Computed values

PBE0-D3(BJ)/SMD//B3LYP-D4 with no outer waters run on aqueous conversion of [Zr(C2H5O2)(OH)3(H2O)] (distorted octahedral, singlet, ligand bound by 1 alcohol O and 1 alcohol OH, protonated at coordinated alcohol O) to [Zr(C2H5O2)(OH)3(H2O)2] (octahedral, singlet, ligand bound by 1 alcohol O, protonated at alcohol O), balanced by liquid water; ligand, in any protonation state: ethylene glycol (remark: not checked against measurements) finished: standard Gibbs energy change at 25 °C = 13.3 kJ/mol
HSE06 on r2SCAN geometries run on amorphous multicomponent oxide with In, Ga and Zn cations in a mole ratio of 1:3:6, O atom (bonded to 1 Ga and 3 Zn; 3.77 Å from the defect) at an O vacancy holding two H (charge +2; as one H on metal and a hydroxyl; the missing O was bonded to 1 Ga and 3 Zn; nearest metals Ga at 1.7 Å, Zn at 2.0 Å, Zn at 2.1 Å, Zn at 2.4 Å and Ga at 3.3 Å) (remark: such values missed their lab check; a learned potential made the glass; includes a lasting rearrangement of the glass) finished: quadrupole coupling C_Q of ¹⁷O = 4.43 MHz
RPBE//rev-vdW-DF2 run on reaction Ru(chd)(CO)3* → Ru(cyclo[CH2CHCHCHCHCH])(CO)3* + H* on Ru(10-11), chd: 1,3-cyclohexadiene finished: activation barrier from the adsorbed reactant = 0.41 eV, energy of the transition state relative to the gas-phase reactant = -1.17 eV
RPBE//rev-vdW-DF2 run on elementary step CH2NC* → CH2* + CN* on CoSi(100) with mixed Co/Si termination (remark: not checked against measurements) finished: reaction energy (each species adsorbed separately) = -0.04 eV
r2SCAN meta-GGA run on zinc at the coincidence-lattice interface of copper (111) with the nitrogen-terminated (111) face of TiN, one solute per 0.66 nm² of interface, lattice-matched at 4:3 surface cells with a 30° twist, mismatch strain of -2.4% and -2.4% taken up by TiN (remark: not checked against measurements; an idealized interface, with no sites tried inside the TiN) finished: segregation energy from a substitutional site in bulk Cu (negative if bound) (most stable site) = 0.00 eV
transition-state theory on RPBE//r2SCAN+rVV10 run on otherwise adsorbate-free Ge0.875Sn0.125(001) 2×1 surface, epitaxially strained to Ge (−1.9%), reaction H* + H* → H2(g) (recombinative desorption) at the two atoms of one dimer (Ge-H and Ge-H), 2.56 nm² simulation cell (remark: r2SCAN+rVV10 missed its lab check on barriers; a higher saddle may lie on the way; one random arrangement of the alloy; other bonds change too; the surface rearranged as it relaxed) finished: log10 of the rate constant of crossing the barrier in s⁻¹ (300 °C) = -0.7, log10 of the rate constant of crossing the barrier in s⁻¹ (400 °C) = 1.5, log10 of the rate constant of crossing the barrier in s⁻¹ (500 °C) = 3.1
PBEsol on r2SCAN geometries run on NiSi in Pnma, Al on Ni's site (remark: not checked against measurements) finished: solution energy (against bulk Al and bulk Ni) = 2.28 eV
r2SCAN meta-GGA run on O-vacancy defect near the interface between Al2O3 and GaN(0001), a-Al2O3/GaN(0001) Ga-face, interface 1, 4.8 Å into the a-Al2O3, site bonded to 3 Al (remark: one site in one model; a metastable level in HSE06; not converged with the cell's size; a lower structure may be missing; the same calculation in HSE06 missed its lab check) finished: transition level above valence band of GaN (+2/+1) = 1.82 eV